First-principles data

With r2SCAN meta-GGA, we obtain for Sb substituting for S (next to 3 Cd and 1 Mg) in MgCdSSe (P3m1) (1 in 8) (remark: doubtful: the moment doesn't fit the electron count, so bands are partly filled on this k-mesh) a net spin moment of the cell of 0.778 μB and a largest spin moment on one atom of 0.262 μB. Calculations on Sn incorporated on the Sb sublattice (SnSb) in In₄PAsSb₂ (P4̄m2, #115) (site fraction 1/8) with MS0 (remark: doubtful) yield a net spin moment of the cell of 0.258 μB and a largest spin moment on one atom of 0.059 μB. With BEEF-vdW, we obtain for a neutral Al vacancy (site 3 of 4) in In4Al4PAs7 (R3m) (48-atom cell) (remark: doubtful: the moment doesn't fit the electron count, so bands are partly filled on this k-mesh) a net spin moment of the cell of 0.624 μB and a largest spin moment on one atom of 0.053 μB. With MS0, we obtain for a neutral Si antisite on the Bi site (SiBi) in a sheet of SiBiTe₃ (30 atoms/cell) (remark: doubtful) a net spin moment of the cell of 0.500 μB and a largest spin moment on one atom of 0.081 μB. Calculations on a neutral Sb monovacancy (VSb) (4-fold site) in Nb₄Co₅Sb₅ (I4̄, #82) (28 atoms/cell) with r2SCAN+rVV10 yield a net spin moment of the cell of 1 μB and a largest spin moment on one atom of 0.257 μB. Calculations on P incorporated on the O sublattice (PO) in RbAgO₂ (Cmcm, #63) (site fraction 1/16) with r2SCAN meta-GGA yield a net spin moment of the cell of 1 μB and a largest spin moment on one atom of 0.446 μB. Calculations on Ba incorporated on the La sublattice (BaLa) in rhombohedral perovskite lanthanum chromite (site fraction 1/8) with r2SCAN meta-GGA (remark: doubtful) yield a net spin moment of the cell of 0.000 μB and a largest spin moment on one atom of 2.661 μB. Calculations on a neutral Ti vacancy (site 2 of 2) in Ti2Fe2Rh2GaAl (P-4m2) (32-atom cell) with r2SCAN meta-GGA (remark: doubtful: the moment doesn't fit the electron count, so bands are partly filled on this k-mesh) yield a net spin moment of the cell of 4.222 μB and a largest spin moment on one atom of 2.202 μB. With r2SCAN meta-GGA, we obtain for a neutral W antisite on the Te site (WTe) (site 3 of 3) in WMo₃Se₅Te₃ (Pm, #6) (24 atoms/cell) a net spin moment of the cell of 2 μB and a largest spin moment on one atom of 0.995 μB. With mTASK, we obtain for Mg incorporated on the Hf sublattice (MgHf) in HfS₃ (hafnium trisulfide) (P2₁/m, #11) (12.5% Mg substitution) (remark: doubtful: the cells may be in different spin or electronic states, so their differences needn't come from the stated change) a net spin moment of the cell of 1.989 μB and a largest spin moment on one atom of 0.335 μB. Calculations on a neutral H monovacancy (VH) in Ba₈Sb₄OH₂ (I4/mmm, #139) (30 atoms/cell) with DFT (PBEsol) (remark: doubtful: the moment doesn't fit the electron count, so bands are partly filled on this k-mesh) yield a net spin moment of the cell of 0.838 μB and a largest spin moment on one atom of 0.066 μB. Calculations on a neutral I monovacancy (VI) (site 2 of 2) in RbK₂LaI₆ (R3, #146) (30 atoms/cell) with DFT (PBEsol) yield a net spin moment of the cell of 1 μB and a largest spin moment on one atom of 0.260 μB.